compound; system; functional; remark; result
Si(110), with one H on each top Si atom; etch step (*Si)(*SiH)2SiH + HBr(g) → (*Si)(*SiH)SiHBr + *SiH2 (HBr breaking the Si-Si chain bond), 1.25 nm² cell; rev-vdW-DF2//r²SCAN+rVV10; not checked against measurements; "adsorption energy before reaction (negative if bound) -0.17 eV; reaction energy (from the separated reactants to the product) 0.09 eV"
Si0.5Ge0.5(100)-(2×1), with one H on each dimer atom; etch step (*Si)2(*SiH)GeF + HF(g) → (*Si)2GeF2 + *SiH2 (HF breaking the Ge-Si dimer bond), at a site where one Ge atom starts bonded to F at 1.76, Si at 2.40, Si at 2.41, Si at 2.45 Å, 1.22 nm² cell; rev-vdW-DF2//r²SCAN+rVV10; "not checked against measurements; one random arrangement of the alloy"; "adsorption energy before reaction (negative if bound) -0.42 eV; reaction energy (from the separated reactants to the product) -0.64 eV"
hydroxylated α-cristobalite SiO2(101) with 4.9 single silanols per nm²; reaction O-H* + SiH(NMe2)3 → O-SiH(NMe2)2* + HNMe2 (first ligand exchange), 1.63 nm² cell; RPBE//r²SCAN+rVV10; not checked against measurements; "adsorption energy before reaction (negative if bound) 0.28 eV; reaction energy (from the separated reactants to the separated products) -0.60 eV; reaction energy (from the separated reactants to the separated products, at the best site found) -0.63 eV; reaction energy (from the separated reactants to the adsorbed products, before desorption) -0.12 eV; desorption energy of the gaseous product -0.48 eV"
adsorbate-free Si(001)-2×1 with one C atom on the nearest crystallographically similar top site not bonded to the site; reaction PH3(g) → PH2* + H* (dissociative adsorption) at the two atoms of one dimer (bare Si and bare Si), 2.36 nm² cell; r²SCAN+rVV10; not checked against measurements; "adsorption energy before reaction (negative if bound) -1.27 eV; reaction energy (from the separated reactants to the product) -2.41 eV"
germanium (100)-(2×1) with a single chlorine on each dimer atom; etch step (*Ge)2(*GeCl)GeCl + HCl(g) → (*Ge)2GeCl2 + *GeHCl (HCl breaking the Ge-Ge dimer bond), 1.28 nm² cell; HSE06-D3(BJ)//r²SCAN+rVV10; not checked against measurements; "adsorption energy before reaction (negative if bound) -0.17 eV; reaction energy (from the separated reactants to the product) 0.12 eV"
clean InP(110); reaction SiMe3(NMe2) → SiMe3* + NMe2* (dissociative adsorption), 1.47 nm² cell; RPBE//r²SCAN+rVV10; not checked against measurements; "adsorption energy before reaction (negative if bound) 0.23 eV; reaction energy (from the separated reactants to the product) 0.76 eV"